Calculated properties

Substitutional zirconium on the lutetium site (ZrLu) (site 2 of 2) in Lu2ZnO4 (C2/m) (1-in-8 replacement) was studied in DFT-PBEsol, where its net spin magnetisation per cell equals 0.944 μB and its highest spin magnetic moment among all atomic sites equals 0.065 μB.

Within DFT-r2SCAN, the (010) surface of Mg2Au3Cu (Cmmm) (6.7 Å film) is found to have a mean distance to the closest neighbouring atom of 2.712 Å, a z_max − z_min of the slab's atomic positions of 4.757 Å and a min. internuclear distance of 2.664 Å.

Within DFT-r2SCAN, TaW6Al (P4/mmm) is found to have a lattice parameter a of 4.485 Å and a cell parameter along the c axis of 6.363 Å.

Substitutional tin on the silicon site (SnSi) in WTi2C2Si (P63/mmc) (1-in-8 replacement) was studied in DFT-HSE06, where its density of states within about 0.4 eV of the Fermi energy equals 0.359 states/eV per atom.

Within optB86b-vdW, substitutional lead on the indium site (PbIn) in ordered In0.125Al0.875As (Pmm2) (1-in-4 replacement) (remark: doubtful: it includes the strain energy of another functional's geometry) is found to have a substitution energy E_sub of 1.48 eV.

Within DFT-HSE06, a (100)-oriented surface of NiAlNO (P4/nmm) (3.5 Å slab) (remark: doubtful: it includes the strain energy of another functional's geometry) is found to have a surface energy of 0.68 J/m^2.

Substitutional silicon on the arsenic site (SiAs) (site 1 of 3) in ordered GaP0.2As0.6Sb0.2 (R3m) (1-in-12 replacement) was studied in DFT-HSE06 (remark: doubtful), where its net spin magnetisation per cell equals 0.000 μB and its highest spin magnetic moment among all atomic sites equals 0.000 μB.

A neutral tantalum vacancy (VTa) (site 1 of 2) in ordered Ta0.375Nb0.625P (P1) (relative to the pure elements, supercell of 32 atoms) was studied in DFT-r2SCAN, where its formation energy E_f equals 4.58 eV.

Within DFT (LDA), a film with its surfaces parallel to the (110) planes of PtZnIn (approximately 11 Å thick, with Ga on the outermost In sites) is found to have a calculated bandgap of 0.00 eV.

A neutral sulfur vacancy (Vac_S) (site 3 of 3) in MoVS3Te (P-6m2) (relative to the pure elements, supercell of 36 atoms) was studied in DFT (LDA) (remark: doubtful: it includes the strain energy of another functional's geometry), where its formation energy E_f equals 1.67 eV.

Substitutional silicon on the aluminum site (SiAl) (site 4 of 7) in Ru2Pt5AgAl7 (Cm) (1-in-21 replacement) was studied in DFT-r2SCAN, where its substitution energy E_sub equals 0.04 eV.

Within DFT-HSE06, a (001)-oriented surface of Zr8Cu (I4/mmm) (4.2 Å slab) is found to have a density of states within about 0.2 eV of the Fermi energy of 0.790 states/eV per atom.